{"compound": "Ca2MgPd2 intermetallic", "space_group": "Immm, orthorhombic", "system": "(100) surface orientation, [010] transport direction, no grain boundaries, purely diffuse surface scattering", "method": "r2SCAN + a Boltzmann size-effect model", "remark": "not checked against measurements; its bulk resistivity comes from a calculation that missed its lab check", "thin-film resistivity at 295 K and 5 nm thickness [μΩ-cm]": 17.3, "thin-film resistivity at 295 K and 10 nm thickness [μΩ-cm]": 12.7, "thin-film resistivity at 295 K and 20 nm thickness [μΩ-cm]": 10.1}
{"compound": "palladium silver phosphide (Pd5AgP)", "space_group": "P4/mmm, tetragonal", "system": "J ⟂ [1-10] within the (110) surface plane, single crystal, Fuchs-Sondheimer-type diffuse surfaces with p = 0", "method": "r2SCAN + a Boltzmann size-effect model", "remark": "not checked against measurements; its bulk resistivity comes from a calculation that missed its lab check", "thin-film resistivity at 295 K and 5 nm thickness [μΩ-cm]": 25.2, "thin-film resistivity at 295 K and 10 nm thickness [μΩ-cm]": 18.2, "thin-film resistivity at 295 K and 20 nm thickness [μΩ-cm]": 14.3}
{"compound": "Ag2ScAl intermetallic", "space_group": "Fm-3m, cubic", "system": "no grain boundaries, completely diffuse surface scattering, orientation average", "method": "PBEsol + a Boltzmann size-effect model", "remark": "not checked against measurements; its bulk resistivity comes from a calculation that missed its lab check", "thin-film resistivity at 295 K and 5 nm thickness [μΩ-cm]": 31.7, "thin-film resistivity at 295 K and 10 nm thickness [μΩ-cm]": 24.7, "thin-film resistivity at 295 K and 20 nm thickness [μΩ-cm]": 21.0, "thin-film resistivity at 295 K and 50 nm thickness [μΩ-cm]": 19.0}
{"compound": "delta-Al3Pd2", "system": "(0001) surface orientation, [11-20] transport direction, no grain boundaries, purely diffuse surface scattering", "method": "r2SCAN + a Boltzmann size-effect model", "remark": "not checked against measurements; its bulk resistivity comes from a calculation that missed its lab check", "thin-film resistivity at 295 K and 5 nm thickness [μΩ-cm]": 16.3, "thin-film resistivity at 295 K and 10 nm thickness [μΩ-cm]": 11.2, "thin-film resistivity at 295 K and 20 nm thickness [μΩ-cm]": 8.38}
{"compound": "B19 PtMo", "system": "no grain boundaries, completely diffuse surface scattering, orientation average", "method": "r2SCAN + a Boltzmann size-effect model", "remark": "not checked against measurements; its bulk resistivity comes from a calculation that missed its lab check", "thin-film resistivity at 295 K and 5 nm thickness [μΩ-cm]": 34.2, "thin-film resistivity at 295 K and 10 nm thickness [μΩ-cm]": 27.4, "thin-film resistivity at 295 K and 20 nm thickness [μΩ-cm]": 23.9, "thin-film resistivity at 295 K and 50 nm thickness [μΩ-cm]": 22.0}
{"compound": "Au2InGa2 intermetallic", "space_group": "P63/mmc, hexagonal", "system": "J ⟂ [11-20] within the (0001) surface plane, single crystal, Fuchs-Sondheimer-type diffuse surfaces with p = 0", "method": "r2SCAN + a Boltzmann size-effect model", "remark": "not checked against measurements; its bulk resistivity comes from a calculation that missed its lab check", "thin-film resistivity at 295 K and 5 nm thickness [μΩ-cm]": 18.3, "thin-film resistivity at 295 K and 10 nm thickness [μΩ-cm]": 13.9, "thin-film resistivity at 295 K and 20 nm thickness [μΩ-cm]": 11.6}
{"compound": "Os2Al3 intermetallic", "space_group": "I4/mmm, tetragonal", "system": "(101) surface orientation, [010] transport direction, no grain boundaries, purely diffuse surface scattering", "method": "r2SCAN + a Boltzmann size-effect model", "remark": "not checked against measurements; its bulk resistivity comes from a calculation that missed its lab check", "thin-film resistivity at 295 K and 5 nm thickness [μΩ-cm]": 18.8, "thin-film resistivity at 295 K and 10 nm thickness [μΩ-cm]": 14.6, "thin-film resistivity at 295 K and 20 nm thickness [μΩ-cm]": 12.2}
{"compound": "NbPd2 intermetallic", "space_group": "Immm, orthorhombic", "system": "(100) surface orientation, [010] transport direction, no grain boundaries, purely diffuse surface scattering", "method": "r2SCAN + a Boltzmann size-effect model", "remark": "not checked against measurements; its bulk resistivity comes from a calculation that missed its lab check", "thin-film resistivity at 295 K and 5 nm thickness [μΩ-cm]": 19.1, "thin-film resistivity at 295 K and 10 nm thickness [μΩ-cm]": 15.1, "thin-film resistivity at 295 K and 20 nm thickness [μΩ-cm]": 12.9}
{"compound": "YAu2", "space_group": "I4/mmm", "system": "(101) top surface, current along [010], single crystal with fully diffuse surfaces", "method": "r2SCAN + a Boltzmann size-effect model", "remark": "not checked against measurements; its bulk resistivity comes from a calculation that missed its lab check", "thin-film resistivity at 295 K and 5 nm thickness [μΩ-cm]": 26.6, "thin-film resistivity at 295 K and 10 nm thickness [μΩ-cm]": 19.5, "thin-film resistivity at 295 K and 20 nm thickness [μΩ-cm]": 15.7}
{"compound": "L12 LuAl3", "system": "(110) surface orientation, [001] transport direction, no grain boundaries, purely diffuse surface scattering", "method": "r2SCAN + a Boltzmann size-effect model", "remark": "not checked against measurements; its bulk resistivity comes from a calculation that missed its lab check", "thin-film resistivity at 295 K and 5 nm thickness [μΩ-cm]": 22.5, "thin-film resistivity at 295 K and 10 nm thickness [μΩ-cm]": 14.9, "thin-film resistivity at 295 K and 20 nm thickness [μΩ-cm]": 10.8}
{"compound": "epsilon-SnCu3", "space_group": "Pmmn, orthorhombic", "system": "top surface (101), transport along [010], monocrystalline, completely diffuse boundary scattering, cell chosen with a < b", "method": "r2SCAN + a Boltzmann size-effect model", "remark": "not checked against measurements; its bulk resistivity comes from a calculation that missed its lab check", "thin-film resistivity at 295 K and 5 nm thickness [μΩ-cm]": 15.0, "thin-film resistivity at 295 K and 10 nm thickness [μΩ-cm]": 10.8, "thin-film resistivity at 295 K and 20 nm thickness [μΩ-cm]": 8.48}
{"compound": "ZrNi2Si2", "space_group": "I4/mmm", "system": "(111) top surface, current in that plane and perpendicular to [1-10], single crystal with fully diffuse surfaces", "method": "r2SCAN + a Boltzmann size-effect model", "remark": "not checked against measurements; its bulk resistivity comes from a calculation that missed its lab check", "thin-film resistivity at 295 K and 5 nm thickness [μΩ-cm]": 15.3, "thin-film resistivity at 295 K and 10 nm thickness [μΩ-cm]": 12.3, "thin-film resistivity at 295 K and 20 nm thickness [μΩ-cm]": 10.6}
{"compound": "LiRhAl2 intermetallic", "space_group": "Fm-3m, cubic", "system": "J ⟂ [110] within the (001) surface plane, single crystal, Fuchs-Sondheimer-type diffuse surfaces with p = 0", "method": "r2SCAN + a Boltzmann size-effect model", "remark": "not checked against measurements; its bulk resistivity comes from a calculation that missed its lab check", "thin-film resistivity at 295 K and 5 nm thickness [μΩ-cm]": 17.2, "thin-film resistivity at 295 K and 10 nm thickness [μΩ-cm]": 13.1, "thin-film resistivity at 295 K and 20 nm thickness [μΩ-cm]": 10.8}
{"compound": "B2 CuSc", "system": "no grain boundaries, completely diffuse surface scattering, orientation average", "method": "r2SCAN + a Boltzmann size-effect model", "remark": "not checked against measurements; its bulk resistivity comes from a calculation that missed its lab check", "thin-film resistivity at 295 K and 5 nm thickness [μΩ-cm]": 31.9, "thin-film resistivity at 295 K and 10 nm thickness [μΩ-cm]": 27.0, "thin-film resistivity at 295 K and 20 nm thickness [μΩ-cm]": 24.6, "thin-film resistivity at 295 K and 50 nm thickness [μΩ-cm]": 23.4}
{"compound": "Li2RhAl intermetallic", "space_group": "F-43m, cubic", "system": "J ⟂ [10-1] within the (111) surface plane, single crystal, Fuchs-Sondheimer-type diffuse surfaces with p = 0", "method": "r2SCAN + a Boltzmann size-effect model", "remark": "not checked against measurements; its bulk resistivity comes from a calculation that missed its lab check", "thin-film resistivity at 295 K and 5 nm thickness [μΩ-cm]": 15.6, "thin-film resistivity at 295 K and 10 nm thickness [μΩ-cm]": 11.6, "thin-film resistivity at 295 K and 20 nm thickness [μΩ-cm]": 9.40}
{"compound": "L11 CuPt", "system": "no grain boundaries, completely diffuse surface scattering, orientation average", "method": "r2SCAN with spin–orbit coupling + a Boltzmann size-effect model", "remark": "not checked against measurements; its bulk resistivity comes from a calculation that missed its lab check", "thin-film resistivity at 295 K and 5 nm thickness [μΩ-cm]": 14.5, "thin-film resistivity at 295 K and 10 nm thickness [μΩ-cm]": 9.78, "thin-film resistivity at 295 K and 20 nm thickness [μΩ-cm]": 7.19, "thin-film resistivity at 295 K and 50 nm thickness [μΩ-cm]": 5.53}